amorphous Ga2O3, O atom (neighbours Ga at 1.83 Å (which has 4 O), Ga at 1.91 Å (5 O), Ga at 1.94 Å (5 O)), defect-free, quenched sample 3, 1 eV broadening, energy scale calibrated to ZnO's measured peak by r2SCAN with half a core hole (remark: such values missed their lab check; a learned potential made the glass) → photon energy at which the O K-edge absorption cross section first reaches 0.25 Mb 532.72 eV, centre of gravity of the oxygen K-edge X-ray absorption spectrum over 528–548 eV 539.57 eV, O K-edge XANES peak energy (peak 1 of 3) 534.5 eV, energy position of oxygen K-edge XANES peak 2 of 3 538.7 eV, photon energy at the 3rd of 3 O K-edge absorption maxima 542.1 eV
HfO2(001) (monoclinic, aminated, 3.8 bridging NH2 + 3.8 bridging OH per nm²), Hf atom (in Cl3Hf; bonded to 3 Cl, and to N and 2 O of the surface) of the adsorbed product of the step N-H* + HfCl4 → N-HfCl3* + HCl, coverage 0.95 per nm² by r2SCAN+rVV10 (remark: the surface is metastable, as it has a lower form; the product may have lower forms) → smallest bonded Hf–Cl distance 2.35 Å, longest Hf-Cl bond distance 2.51 Å, adsorbate–surface Hf–N bond length 2.06 Å, minimum adsorbate–substrate bond length d(Hf–O) 2.10 Å, longest adsorbate–surface Hf–O bond 2.35 Å, vertical position with respect to the top non-H surface atom prior to adsorption 1.1 Å
amorphous InGaZnO4 (cooled at 270 K/ps), Ga atom (bonded to 4 O; 2.64 Å from the defect) at interstitial H (charge -1; as a hydroxyl; nearest metals Ga at 2.3 Å, Ga at 2.6 Å, In at 2.9 Å, Ga at 2.9 Å and Zn at 3.0 Å) by r2SCAN (remark: such values missed their lab check; a learned potential made the glass; metals trap two of the electrons, and in HSE06 such forms are almost never as stable as charge +1; includes a lasting rearrangement of the glass) → ⁷¹Ga NMR quadrupolar coupling parameter C_Q 12.8 MHz, asymmetry parameter of the nuclear quadrupole interaction 0.84
Si(100)-(2×1), with one F on each dimer atom by r2SCAN+rVV10 (remark: a thin slab's edges, which may be those of its other face) → valence band maximum relative to vacuum -6.67 eV, absolute CBM position (vacuum level at 0) -5.48 eV